Computed values

amorphous InGaZnO4 of low density (5.53 g/cm³), O atom (bonded to 2 In and 2 Ga; 2.80 Å from the defect) at an O vacancy holding two H (charge 0; as two H on metals; the missing O was bonded to 2 In and 1 Zn; nearest metals In at 2.0 Å, Zn at 2.1 Å, In at 2.1 Å, Zn at 3.6 Å and Zn at 3.6 Å) / LAK on r2SCAN geometries (remark: such values missed their lab check; a learned potential made the glass) / quadrupole coupling C_Q of ¹⁷O: -1.94 MHz